compound, space group, system, method, remark, axial ⁶¹Ni hyperfine coupling b (A∥ = a + 2b) [MHz]
anatase TiO2, I41/amd, "Ni on Ti's site, charge -2, spin 1, about D2d symmetry, nucleus: Ni with 6 O at 2.01 to 2.09 Å, part of the defect and with the most spin", DD-PBE0 on HSE06 geometries, "transition-metal guests' couplings missed their lab check; the orbital term is left out, and may be large", 0.14
α-aluminum oxide, -, "point defect Ni_i, charge +3, spin 1/2, about Ci symmetry, nucleus: Ni with 6 O at 1.85 to 1.98 Å and 2 Al at 2.27 to 2.28 Å, part of the defect and with the most spin", DD-PBE0 on HSE06 geometries, "transition-metal guests' couplings missed their lab check; the orbital term is left out, and may be large", -74.1
wurtzite AlN, P63mc, "Ni on Al's site, charge 0, spin 3/2, about C3v symmetry, nucleus: Ni with 4 N at 1.93 to 1.95 Å, part of the defect and with the most spin", hybrid DFT (HSE06), "transition-metal guests' couplings missed their lab check; the orbital term is left out, and may be large", 2.48